DFT-HSE06 predicts that vanadium(IV) telluride (P-6m2) (+2% isotropic strain within the (0001) plane) has a magnetic moment per atom of 0.33 Bohr magnetons per atom.
M08-SO predicts that barium strontium niobium oxide (Ba3SrNb2O9) (P-3m1) (+1.2% isotropic strain within the (0001) plane) has a computed minimum vertical band gap of 7.392 eV.
DFT-PBEsol gives barium manganese lead germanide (Ba2Mn4PbGe3) (Amm2) a volume of 21.2 Å³/atom.
DFT-PBEsol gives RbK4CuSb2 (R-3m) (remark: doubtful) an ε_s of 14.4.
HSE03 gives SrCa2Zr3N6 (C2/m) (remark: doubtful) an electron band mass of 0.30 m0.
DFT-PBEsol gives MgBe2ZnS4 (P-42m) (+1% biaxial strain in the (001) plane) a computed bandgap energy of 3.05 eV.
DFT-PBEsol gives ordered RbIn0.5Ga0.5S2 (P2/m) (remark: without LO-TO splitting) a highest optical phonon frequency at Γ of 296 cm-1.
DFT-PBEsol predicts that BeCdGe2Sb4 (I-4) has a lowest zone-centre optic mode frequency (negative when imaginary) of 46.81 cm-1.